DFT results

Within non-spin-polarized r2SCAN+rVV10//rev-vdW-DF2, the reaction of adsorbed WO2Cl2 with adsorbed BH2 to form adsorbed WO2Cl and BH2Cl on W(110) (remark: the same calculation in rev-vdW-DF2 missed its lab check; these minima needn't be the lowest) is found to have a forward Eb with the local minimum just ahead of the TS on the path as initial state of 1.130 eV and an ETS − E(local minimum just after the TS) of 0.055 eV.
the reaction COH* → OH* + C* on RuAl(110) was studied in non-spin-polarized r2SCAN+rVV10//rev-vdW-DF2 in VASP (remark: the same calculation in rev-vdW-DF2 missed its lab check; these minima needn't be the lowest), where its forward Eb with the local minimum just ahead of the TS on the path as initial state equals 0.910 eV and its ETS − E(local minimum just after the TS) equals 1.384 eV.